DFT results

compound  symmetry  functional  softest optical mode frequency at q = 0 (negative if unstable) [cm^-1]
cubic Co2InGe  No. 225  PET-OMat-S (machine-learned potential)  150.5